DFT results

Within PET-OMAD-S (machine-learned potential), orthorhombic Hf$_3$N$_5$TiZr (Imm2, no. 44) (+6.75% shear strain between [010] and [100]) is found to have a strain energy per atom of 16.20 meV per atom and a τ$_{shear}$ of 6.729 GPa.
SnGe3Te4 (R-3m) (+2.4% biaxial strain in the (10-10) plane, other dimensions held) was studied in PBE, where its strain energy per atom equals 11.27 meV per atom and its mean in-plane stress (negative in compression) equals 2.445 GPa.